Within r²SCAN, a neutral O vacancy in Sc3ZnO [Pm-3m] (40-atom cell) is found to have a mean outward displacement of first-shell atoms from the defect site of 0.012 Å and a largest displacement of a host atom of 0.012 Å. Within TM, Li2AgAsTe4 [I-42m] (remark: doubtful: it includes the strain energy of another functional's geometry) is found to have a formation energy per atom of -0.26 eV/atom. Within GGA-PBEsol, RuNb2Ta2 [I4/mmm] is found to have a K_0 of 225 GPa. Within r²SCAN, Mg3S2Se (010) [Immm] (13.2 Å slab) is found to have an electron affinity (EA) of 2.58 eV. Within AM05, Y substituting for Zr (site 1 of 2) in HfZr3O8 [C222] (1 in 12) (remark: doubtful: the moment doesn't fit the electron count, so bands are partly filled on this k-mesh) is found to have a net spin magnetic moment per cell of 0.870 μ_B and a largest atomic spin magnetic moment of 0.074 μ_B. The neutral point defect V(La) in Y5La3S8 [R-3m] (relative to the pure elements, supercell of 32 atoms) was studied in HSE (remark: doubtful: it includes the strain energy of another functional's geometry), where its formation energy E_f equals 1.54 eV. Within r2SCAN+rVV10, Ag4ScY (100) [Cmmm] (7.6 Å slab) is found to have a DOS within ~0.2 eV of E_F of 0.714 states/eV per atom. The (110) surface of LaZrPd2 [P4/mmm] (4.7 Å film) was studied in HSE (remark: doubtful), where its workfunction equals 2.79 eV. Li2RbF3 (100) [Immm] (5.8 Å slab) was studied in r2SCAN+SOC, where its surface energy equals 0.48 J m⁻². Within r2SCAN+D4, the (11-20) surface of Ga4BP4Sb [R3m] (7.6 Å film) is found to have a VBM depth below vacuum of 5.00 eV. A sheet of NbTi2Mo2S10 [Cm] (1 layer) was studied in rVV10, where its DOS within ~0.2 eV of E_F equals 0.575 states/eV per atom. Within mTASK, a sheet of NbS2H [R3m] (4-layer) (remark: doubtful) is found to have an electron affinity (EA) of 3.90 eV.